Computed values

r2SCAN+rVV10 gives ordered Sn₀.₅Ge₀.₅Se [Pmn2₁] (at a temperature of 300 K) a median free path ℓ of the phonons that carry heat of 15 nm, a median group velocity of heat-carrying phonons of 1.5 km s⁻¹ and a median phonon lifetime (heat-carrying modes) of 10 ps.
r2SCAN + spin-orbit coupling predicts that electrons in Sr2AuN [Cmcm] (remark: The undoped crystal's own electrons and holes change the coefficient by 10 μV/K or more up to 10²⁰ per cm³ at 300 K, up to 10²⁰ at 600 K and up to 10²⁰ at 900 K, and the second set's often at heavier doping and lower temperature too. Those values hang on the gap, and on giving electrons and holes the same relaxation time. r2SCAN can close a real gap. HSE06 gives these bands a gap of 0.05 eV) has an absolute Seebeck coefficient S(T = 600 K) at doping level N = 1e+18 cm⁻³ of -44 μV K⁻¹, an absolute Seebeck coefficient S(T = 600 K) at doping level N = 1e+19 cm⁻³ of -48 μV K⁻¹, an absolute Seebeck coefficient S(T = 600 K) at doping level N = 1e+20 cm⁻³ of -81 μV K⁻¹ and an absolute Seebeck coefficient S(T = 600 K) at doping level N = 1e+21 cm⁻³ of -38 μV K⁻¹.
r²SCAN gives wurtz-stannite Cu₂ZnSiS₄ a specific heat at constant volume at 298 K of 0.501 kJ/(kg K).
r2SCAN+U gives NiCr3(PO4)4 [Pm] (remark: without LO-TO splitting) a maximum zone-center phonon frequency (no LO-TO splitting) of 1201 cm-1.